{"compound": "TiSnSe3", "space_group": "Pnma", "system": "119Sn nuclear gamma resonance (NGR) spectrum", "method": "r2SCAN+rVV10", "isomer shift against CaSnO3 or SnO2 (Sn) [mm/s]": 3.27, "quadrupole splitting (Sn) [mm/s]": 0.87, "field gradient Vzz (Sn) [×10²¹ V/m²]": -10.0, "field gradient's asymmetry (Sn)": 0.50}
{"compound": "Mn4InSnC2", "space_group": "P-6m2", "system": "119Sn Mössbauer spectrum", "method": "r²SCAN", "isomer shift against CaSnO3 or SnO2 (Sn) [mm/s]": 2.24, "quadrupole splitting (Sn) [mm/s]": 1.31, "field gradient Vzz (Sn) [×10²¹ V/m²]": -15.9, "field gradient's asymmetry (Sn)": 0.00}
{"compound": "Ga2SnF8", "space_group": "P-3m1", "system": "119Sn nuclear gamma resonance (NGR) spectrum", "method": "r²SCAN", "isomer shift against CaSnO3 or SnO2 (Sn) [mm/s]": 4.53, "quadrupole splitting (Sn) [mm/s]": -0.65, "field gradient Vzz (Sn) [×10²¹ V/m²]": 7.86, "field gradient's asymmetry (Sn)": 0.00}
{"compound": "CaSn2F6", "space_group": "C2/c", "system": "119Sn Mössbauer spectrum", "method": "r²SCAN", "isomer shift against CaSnO3 or SnO2 (Sn) [mm/s]": 3.30, "quadrupole splitting (Sn) [mm/s]": 1.59, "field gradient Vzz (Sn) [×10²¹ V/m²]": -19.0, "field gradient's asymmetry (Sn)": 0.27}
{"compound": "Sn2OBrF", "space_group": "Cmme", "system": "119Sn nuclear gamma resonance (NGR) spectrum", "method": "r²SCAN", "isomer shift against CaSnO3 or SnO2 (Sn) [mm/s]": 3.88, "quadrupole splitting (Sn) [mm/s]": 1.63, "field gradient Vzz (Sn) [×10²¹ V/m²]": -18.4, "field gradient's asymmetry (Sn)": 0.64}
{"compound": "NdNi5Sn", "space_group": "P6_3/mmc", "system": "119Sn nuclear gamma resonance (NGR) spectrum", "method": "r²SCAN", "isomer shift against CaSnO3 or SnO2 (Sn) [mm/s]": 1.58, "quadrupole splitting (Sn) [mm/s]": 0.90, "field gradient Vzz (Sn) [×10²¹ V/m²]": -10.8, "field gradient's asymmetry (Sn)": 0.00}
{"compound": "ZrRh4Zn2Sn", "space_group": "P4/mmm", "system": "119Sn nuclear gamma resonance (NGR) spectrum", "method": "r²SCAN", "isomer shift against CaSnO3 or SnO2 (Sn) [mm/s]": 1.28, "quadrupole splitting (Sn) [mm/s]": 0.17, "field gradient Vzz (Sn) [×10²¹ V/m²]": -2.02, "field gradient's asymmetry (Sn)": 0.00}
{"compound": "Ba2SnGeSe5", "space_group": "Cmc2_1", "system": "119Sn nuclear gamma resonance (NGR) spectrum", "method": "r2SCAN+rVV10", "isomer shift against CaSnO3 or SnO2 (Sn) [mm/s]": 3.27, "quadrupole splitting (Sn) [mm/s]": 0.75, "field gradient Vzz (Sn) [×10²¹ V/m²]": -9.00, "field gradient's asymmetry (Sn)": 0.11}
{"compound": "Ag2SnTe2Se", "space_group": "Cmc2_1", "system": "119Sn nuclear gamma resonance (NGR) spectrum", "method": "r2SCAN+rVV10", "isomer shift against CaSnO3 or SnO2 (Sn) [mm/s]": 1.95, "quadrupole splitting (Sn) [mm/s]": 1.10, "field gradient Vzz (Sn) [×10²¹ V/m²]": -12.6, "field gradient's asymmetry (Sn)": 0.57}
{"compound": "Mg14ZnSn", "space_group": "P-6m2", "system": "119Sn nuclear gamma resonance (NGR) spectrum", "method": "r²SCAN", "isomer shift against CaSnO3 or SnO2 (Sn) [mm/s]": 2.27, "quadrupole splitting (Sn) [mm/s]": -0.32, "field gradient Vzz (Sn) [×10²¹ V/m²]": 3.89, "field gradient's asymmetry (Sn)": 0.00}
{"compound": "Ba2MgSnS5", "space_group": "Cmc2_1", "system": "119Sn nuclear gamma resonance (NGR) spectrum", "method": "r2SCAN+rVV10", "isomer shift against CaSnO3 or SnO2 (Sn) [mm/s]": 1.35, "quadrupole splitting (Sn) [mm/s]": 0.60, "field gradient Vzz (Sn) [×10²¹ V/m²]": -6.52, "field gradient's asymmetry (Sn)": 0.81}
{"compound": "BaAgAuSn2", "space_group": "I-4m2", "system": "119Sn nuclear gamma resonance (NGR) spectrum", "method": "r²SCAN", "isomer shift against CaSnO3 or SnO2 (Sn) [mm/s]": 2.01, "quadrupole splitting (Sn) [mm/s]": -0.81, "field gradient Vzz (Sn) [×10²¹ V/m²]": 9.23, "field gradient's asymmetry (Sn)": 0.58}